Simulation summary

Task: estimate the DFT-PBEsol result for In2GaAlAs4 [R3m, #160].
Answer: a 4.160 Å and cell parameter along the c axis 40.78 Å

Task: estimate the DFT-PBEsol result for TaInSe2 [P-6m2].
Answer: a 3.391 Å, cell parameter along the c axis 9.241 Å, crystallographic density Dx 8.187 g/cm3, ⟨dNN⟩ 2.667 Å and shortest interatomic distance 2.573 Å

Task: estimate the DFT-PBE result for Al_Ge in Si2GeO6 [C2, #5] (site fraction 1/4).
Answer: a 8.942 Å, length of lattice vector b 5.016 Å, cell parameter along the c axis 5.599 Å, mean distance between the dopant and its 4 nearest neighbours 1.749 Å and lattice volume change on a per-atom basis 2.203 %

Task: estimate the DFT-PBEsol result for Ga substituting for Ge (6-fold site) in MgGeO3 [Cm] (16.7% Ga).
Answer: a 12.65 Å, length of lattice vector b 2.988 Å, cell parameter along the c axis 5.952 Å, mean distance between the dopant and its 6 nearest neighbours 2.037 Å and lattice volume change on a per-atom basis 1.065 %

Q: What does DFT (r2SCAN) give for CuPt-ordered Ga0.5In0.5As [R3m, #160]?
A: The a is 4.165 Å and the cell parameter along the c axis is 20.47 Å.

Task: estimate the DFT (r2SCAN) result for In3PAsSb [Cm].
Answer: a 14.51 Å, length of lattice vector b 4.376 Å, cell parameter along the c axis 6.180 Å and β angle of the conventional unit cell 115.2 degrees

Q: What does DFT (LDA) give for P_Se in Cu2OSe [C2, #5] (site fraction 1/8)?
A: The a is 4.412 Å, the length of lattice vector b is 4.406 Å, the cell parameter along the c axis is 5.756 Å, the mean distance between the dopant and its 4 nearest neighbours is 2.242 Å and the lattice volume change on a per-atom basis is -1.195 %.

Task: estimate the DFT-PBE result for Hf4CN [Cmmm, #65].
Answer: a 7.597 Å, length of lattice vector b 7.614 Å, cell parameter along the c axis 3.305 Å, crystallographic density Dx 12.86 g/cm3, ⟨dNN⟩ 2.253 Å and shortest interatomic distance 2.251 Å

Q: What does DFT-PBEsol give for P_S (site 1 of 5) in Zn6S5Se [P3m1, #156] (20% P-doped)?
A: The a is 3.783 Å, the cell parameter along the c axis is 19.08 Å, the mean distance between the dopant and its 4 nearest neighbours is 2.359 Å and the lattice volume change on a per-atom basis is 0.072 %.

Task: estimate the PBE+D3(BJ) result for Sb_Se (next to 3 Ti) in TiSnSe4 [P-3m1, #164] (site fraction 1/16).
Answer: a 3.709 Å, cell parameter along the c axis 11.64 Å, mean distance between the dopant and its 3 nearest neighbours 2.866 Å and lattice volume change on a per-atom basis -0.335 %

Q: What does DFT-PBE give for Hf2TiSnO8 [P2, #3]?
A: The a is 5.584 Å, the length of lattice vector b is 5.589 Å and the cell parameter along the c axis is 5.946 Å.

Task: estimate the DFT (r2SCAN) result for Pb_Sn (10-fold site) in ordered Zr0.5Ti0.5Sn [Pmn2_1, #31] (site fraction 1/16).
Answer: a 4.244 Å, length of lattice vector b 7.280 Å, cell parameter along the c axis 5.622 Å, mean distance between the dopant and its 10 nearest neighbours 3.061 Å and lattice volume change on a per-atom basis 0.477 %